r²SCAN on r²SCAN+rVV10 geometries gives the reaction Si-O + HBr → Si-Br + H-O of one molecule with one Si-O bond in amorphous Si2N2O (at one 1.62 Å bond picked for a low transition state, with the attacked Si bonded to 2 O and 2 N, and the leaving O to 2 Si at an angle of 120° to the bond) (remark: not checked against measurements; a learned potential made the glass) an energy of the pre-reaction complex relative to the gas-phase molecule and the bare glass of 0.86 eV.

r²SCAN+rVV10 gives the reaction Si-O + NH3 → Si-NH2 + H-O of one molecule with one Si-O bond in Si28B6P4O75 glass (a borophosphosilicate with Si, B and P in the atomic proportions 14:3:2) (at one 1.61 Å bond picked as typical, with the attacked Si bonded to 4 O, and the leaving O to 2 Si at an angle of 150° to the bond) (remark: not checked against measurements; the glass is a bond-switching model; other bonds change too) an energy of the pre-reaction complex relative to the gas-phase molecule and the bare glass of -0.39 eV.

PBE0-D3(BJ) on r²SCAN+rVV10 geometries gives the reaction Si-O + HF → Si-F + H-O of one molecule with one Si-O bond in SiO2 glass with six Si atoms per OH group (represented by Si36O75H6) (at one 1.61 Å bond picked for a low transition state, with the attacked Si bonded to 4 O, and the leaving O to 2 Si at an angle of 130° to the bond) (remark: not checked against measurements; the glass is a bond-switching model) an energy of the pre-reaction complex relative to the gas-phase molecule and the bare glass of -0.43 eV.

PBE0-D3(BJ) on r²SCAN+rVV10 geometries predicts that the reaction Ga-O + H2 → Ga-H + H-O of one molecule with one Ga-O bond in amorphous-phase InGaZnO4 (at one 2.11 Å bond picked as typical, with the attacked Ga bonded to 5 O, and the leaving O to 1 Zn, 2 In and 1 Ga at angles of 98°, 110° and 139° to the bond) (remark: not checked against measurements; a learned potential made the glass; the search is unsure in glasses with a metal) has an energy of the pre-reaction complex relative to the gas-phase molecule and the bare glass of 0.32 eV.

rev-vdW-DF2 on r²SCAN+rVV10 geometries predicts that the reaction Si-C + H2 → Si-H + H-C of one molecule with one Si-C bond in a-SiCN:H with 39 at.% H (modeled as Si36N22C28H54) (at one 1.92 Å bond picked for a low transition state, with the attacked Si bonded to 2 N and 2 C, and the leaving C to 1 H and 3 Si at angles of 93°, 102° and 146° to the bond) (remark: not checked against measurements; the glass is a bond-switching model) has an energy of the pre-reaction complex relative to the gas-phase molecule and the bare glass of -0.13 eV.

PBE0-D3(BJ) on r²SCAN+rVV10 geometries predicts that the reaction Si-O + CH3OH → Si-OCH3 + H-O of one molecule with one Si-O bond in Si27C18O45H54 model of organosilicate glass (SiCOH) with a methyl-to-silicon ratio of 2:3 (at one 1.63 Å bond picked for a low transition state and for a low product, with the attacked Si bonded to 4 O, and the leaving O to 2 Si at an angle of 126° to the bond) (remark: not checked against measurements; the glass is a bond-switching model) has an energy of the pre-reaction complex relative to the gas-phase molecule and the bare glass of -0.49 eV.

r²SCAN on r²SCAN+rVV10 geometries predicts that the reaction Si-C + H2 → Si-H + H-C of one molecule with one Si-C bond in SiCO glass without hydrogen (carbon content 9 at.%, represented by Si42C10O64) (at one 1.92 Å bond picked as typical, with the attacked Si bonded to 2 O and 2 C, and the leaving C to 4 Si at angles of 100°, 110° and 113° to the bond) (remark: not checked against measurements; the glass is a bond-switching model) has an energy of the pre-reaction complex relative to the gas-phase molecule and the bare glass of 1.55 eV.

r²SCAN+rVV10 predicts that the reaction Si-O + H2O → Si-OH + H-O of one molecule with one Si-O bond in amorphous-phase Si4O5N2 (at one 1.67 Å bond picked for a low product, with the attacked Si bonded to 3 O and 1 N, and the leaving O to 2 Si at an angle of 91° to the bond) (remark: not checked against measurements; a learned potential made the glass) has an energy of the pre-reaction complex relative to the gas-phase molecule and the bare glass of -0.70 eV.

r²SCAN+rVV10 gives the reaction Si-F + H2 → Si-H + HF of one molecule with one Si-F bond in fluorine-doped silicate glass (SiOF) with 7 at% F (Si36F8O68 supercell) (at one 1.58 Å bond picked as typical, with the attacked Si bonded to F at 1.58, O at 1.60, O at 1.61 and O at 1.61 Å, and the leaving F to 1 Si) (remark: not checked against measurements; the glass is a bond-switching model) an energy of the pre-reaction complex relative to the gas-phase molecule and the bare glass of -0.11 eV.

PBE0-D3(BJ) on r²SCAN+rVV10 geometries gives the reaction P=O + HF → P(F)-OH of one molecule with one P=O bond in phosphorus-doped oxide (PSG) with 1 P per 8 Si (Si32P4O74 cell) (at one 1.46 Å bond picked for a low transition state, with the attacked P bonded to 4 O, and the double bond's O to 1 P) (remark: not checked against measurements; the glass is a bond-switching model) an energy of the pre-reaction complex relative to the gas-phase molecule and the bare glass of -0.48 eV.

PBE0-D3(BJ) on r²SCAN+rVV10 geometries predicts that the reaction B-O + NH3 → B-NH2 + H-O of one molecule with one B-O bond in BSG (Si30B8O72, B:Si = 4:15) (at one 1.36 Å bond picked for a low transition state, with the attacked B bonded to 3 O, and the leaving O to 1 B and 1 Si at an angle of 141° to the bond) (remark: not checked against measurements; the glass is a bond-switching model) has an energy of the pre-reaction complex relative to the gas-phase molecule and the bare glass of -1.07 eV.

PBE0-D3(BJ) on r²SCAN+rVV10 geometries predicts that the reaction Si-Si + HF → Si-F + H-Si of one molecule with one Si-Si bond in x = 1.5 composition of a-SiOₓ modeled by Si44O66 (at one 2.34 Å bond picked as typical, with the attacked Si bonded to 2 O and 2 Si, and the leaving Si to 4 Si at angles of 96°, 97° and 104° to the bond) (remark: not checked against measurements; the glass is a bond-switching model) has an energy of the pre-reaction complex relative to the gas-phase molecule and the bare glass of 0.01 eV.

r²SCAN+rVV10 gives the reaction Zr-O + H2O → Zr-OH + H-O of one molecule with one Zr-O bond in amorphous-phase Zr2Al2O7 (at one 2.06 Å bond picked as typical, with the attacked Zr bonded to 8 O, and the leaving O to 3 Zr at angles of 111° and 121° to the bond) (remark: not checked against measurements; a learned potential made the glass; other bonds change too; the search is unsure in glasses with a metal) an energy of the pre-reaction complex relative to the gas-phase molecule and the bare glass of 0.67 eV.

rev-vdW-DF2 on r²SCAN+rVV10 geometries predicts that the reaction Si-O + NH3 → Si-NH2 + H-O of one molecule with one Si-O bond in methylated silica glass (SiCOH) with equal numbers of methyl groups and Si atoms (simulation cell Si22C22O33H66) (at one 1.63 Å bond picked for a low transition state, with the attacked Si bonded to 3 O and 1 C, and the leaving O to 2 Si at an angle of 140° to the bond) (remark: not checked against measurements; the glass is a bond-switching model; other bonds change too) has an energy of the pre-reaction complex relative to the gas-phase molecule and the bare glass of 0.16 eV.

PBE0-D3(BJ) on r²SCAN+rVV10 geometries predicts that the reaction Si-N + H2 → Si-H + H-N of one molecule with one Si-N bond in silicon-rich amorphous SiN:H network in which H makes up 13% of the atoms (Si52N56H16 cell) (at one 1.79 Å bond picked as typical, with the attacked Si bonded to 1 H, 2 N and 1 Si, and the leaving N to 3 Si at angles of 108° and 115° to the bond) (remark: not checked against measurements; the glass is a bond-switching model) has an energy of the pre-reaction complex relative to the gas-phase molecule and the bare glass of 0.45 eV.

rev-vdW-DF2 on r²SCAN+rVV10 geometries gives the reaction Si-N + H2O → Si-OH + H-N of one molecule with one Si-N bond in a-SiN:H with 20 at.% H (Si44N62H26 model) (at one 1.76 Å bond picked as typical, with the attacked Si bonded to 4 N, and the leaving N to 3 Si at angles of 120° and 122° to the bond) (remark: not checked against measurements; the glass is a bond-switching model) an energy of the pre-reaction complex relative to the gas-phase molecule and the bare glass of -0.20 eV.